formula  space group  case  theory  remark  result
the reaction iPr-amd* → CH3CH(CH3)NCCH3* + CH3CH(CH3)N* on Al-terminated Ni2Al3(10-11)  -  iPr-amd: N,N'-diisopropylacetamidinate  r²SCAN+rVV10//rev-vdW-DF2  not checked against measurements  reaction energy with each species adsorbed separately -0.97 eV
amorphous indium-zinc oxide (1:2 In:Zn)  -  O atom (bonded to 2 In and 2 Zn; 2.86 Å from the defect) at an O vacancy holding two H (charge 0; as two H on metals; the missing O was bonded to 2 In and 2 Zn; nearest metals In at 2.1 Å, Zn at 2.2 Å, Zn at 2.4 Å, In at 2.8 Å and Zn at 3.0 Å)  r2SCAN meta-GGA  not checked against measurements; a learned potential made the glass; includes a lasting rearrangement of the glass; with the core hole its sign may differ  initial-state O 1s core-level binding energy shift relative to the O average in the defect-free film 0.27 eV; change in the atom's initial-state O 1s binding energy on introducing the defect 0.07 eV
HfSiO4  I41/amd  Gd on Hf's site  DD-RSH-CAM  a lower state may be missing; a charge may not be stable; the carriers may be the host's own; this method missed its lab check; 4f levels left out  charge-state transition level (+1/0) referenced to the VBM 1.31 eV; charge-state transition level (+1/0) under the CBM 7.59 eV
amorphous In-Ga oxide (In:Ga = 2:1)  -  O atom (neighbours Ga at 1.84 Å (which has 4 O), In at 2.08 Å (5 O), In at 2.19 Å (5 O); 2.13 Å from the defect) at an O vacancy (charge +2; the missing O was bonded to 2 In and 1 Ga; nearest metals Ga at 2.0 Å, In at 2.3 Å, In at 2.6 Å, Ga at 2.9 Å and Ga at 3.7 Å)  HSE06 ΔSCF on r²SCAN geometries  not checked against measurements; a learned potential made the glass; without the cell's charged background, about 0.2 eV higher per unit of positive charge  ΔBE(O 1s) relative to the O mean in the defect-free film 0.36 eV
wurtzite aluminum nitride  -  complex of Be at the Al position and Sc at the Al position, charge 0, spin 1/2, about C1 symmetry, nucleus: Al with 4 N at 1.86 to 1.89 Å, 1.89 Å from the atom with the most spin  PBEsol on HSE06 geometries  the isotropic part lacks core polarization  isotropic component of the aluminum-27 hyperfine interaction -20.7 MHz; ²⁷Al anisotropic hyperfine constant b (A∥ = a + 2b) 0.79 MHz
H-covered Ge(111) with one adatom bound to each topmost Ge  -  etch step (*Ge)SiHF2 → *GeF + SiHF(g) (SiHF leaving), cell area 1.25 nm²  rev-vdW-DF2//r²SCAN+rVV10  r2SCAN+rVV10 missed its lab check on desorption  reaction energy ΔE with the products at infinite separation 3.31 eV
substitutional hafnium (Hf_Zn) near the interface in an amorphous HfO<sub>2</sub>-on-InGaZn<sub>4</sub>O<sub>7</sub> stack, both layers amorphous  -  7.0 Å from interface 1 in a-InGaZn<sub>4</sub>O<sub>7</sub>, coordinated by 4 O  r2SCAN meta-GGA  one site in one model; shallow levels aren't counted  q for E<sub>VBM</sub> ≤ E<sub>F</sub> ≤ E<sub>CBM</sub> in a-InGaZn<sub>4</sub>O<sub>7</sub> 2 e
(101)-oriented alpha-cristobalite SiO<sub>2</sub> with 4.9 Q3 Si-OH surface sites per nm²  -  band of the Si-O stretch of OH bonded to Si (mixed with the motion of the slab's own bonds; 3 modes per cell) at the reacting site after the step O-HfCl3* + HCOOH → O-HfCl2(O2CH)* + HCl (earlier: HfCl4 binds at O-H and loses Cl as HCl), 1.6 nm² surface cell  DFT (PBEsol)  such values missed their lab check in r2SCAN+rVV10; another conformer than in r2SCAN+rVV10; the product may have lower forms  intensity-weighted centroid of the harmonic frequencies 945 cm-1
WSi<sub>2</sub> (C11b), (114)[1-10] symmetric tilt GB, Ta on Si site  -  1 solute atom per 0.82 nm²  DFT (PBEsol)  not checked against measurements; the fracture surfaces are metastable  ΔW<sub>sep</sub> per solute atom (Rice-Wang), as-cleaved solute site, negative for embrittlement 0.10 eV
reaction MoH2(cyclo[CCHCHCHCH])(Cp)* → MoH2(Cp)* + cyclo[CCHCHCHCH]* on Si-terminated Mo5Si3(110)  -  -  harmonic transition-state theory on rev-vdW-DF2  this method missed its lab check on barriers  log10(k<sub>1</sub>/s⁻¹), forward step, T = 200 °C 7.9; log10(k<sub>1</sub>/s⁻¹), forward step, T = 300 °C 8.8; log10(k<sub>1</sub>/s⁻¹), forward step, T = 400 °C 9.4; log10 of the reverse rate coefficient in s⁻¹ per surface site at 300 °C, for unit coverages of the reacting species 0.5
CH<sub>4</sub> adsorbed on Ti<sub>5</sub>Si<sub>3</sub>(0001) exposing both Si and Ti atoms  -  -  RPBE//rev-vdW-DF2  the same calculation in rev-vdW-DF2 missed its lab check; the program warned about an electronic state  adsorption energy ΔE<sub>ads</sub> (exothermic negative) 0.12 eV
In_Ni in a-Ni<sub>60</sub>Nb<sub>40</sub>  -  arithmetic mean over sites  RPBE on r²SCAN geometries  the same calculation in r2SCAN missed its lab check; a learned potential made the glass; only 1 site gave a value; sites were chosen for an easy hop of the host's atom  activation energy offset from nickel self-diffusion by vacancy hopping (migration energy difference minus vacancy binding energy) -0.38 eV
B-doped rutile TiO<sub>2</sub> with 1 B replacing Ti and 1 interstitial H per 16 formula units  -  lowest-energy config. found, stress σ = 0, s.g. P1  DFT-LDA  not checked against measurements; the rutile cell can't hold a distortion that may lower it  computed electronic band gap 1.93 eV
rearranged form of amorphous Si3N4 with F and NH  -  one impact of a neutral 5 eV H atom, incident along the normal, on a line that passes 1.77 Å from H 0.7 Å above the top and 1.30 Å from N at the top, slab at 0 K, depths below the host's highest atom, negative above it  r²SCAN molecular dynamics  one trajectory, not a mean; a learned potential made the glass  E<sub>kin</sub>,proj(t = 0.3 fs) 5.02 eV; E<sub>kin</sub>,proj(t = 2.3 fs) 5.01 eV; E<sub>kin</sub>,proj(t = 4.4 fs) 4.94 eV; E<sub>kin</sub>,proj(t = 6.4 fs) 4.54 eV; E<sub>kin</sub>,proj(t = 8.7 fs) 3.55 eV; E<sub>kin</sub>,proj(t = 11.4 fs) 1.83 eV
rock-salt AlN co-doped with 12.5 at.% Be and 12.5 at.% Hf (cation basis)  -  stress-free, Al<sub>36</sub>Be<sub>6</sub>Hf<sub>6</sub>N<sub>48</sub> SQS supercell, one configuration  DFT (PBEsol)  the same calculation in r2SCAN+rVV10 missed its lab check  energy above the wurtzite phase 155.2 meV per formula unit
Si_1 on Zr(0001)  -  -  RPBE  the same calculation in r2SCAN+rVV10 missed its lab check on barriers; the program warned about an electronic state; the slab's magnetism may be an artefact  hopping barrier along the easiest diffusion direction 0.109 eV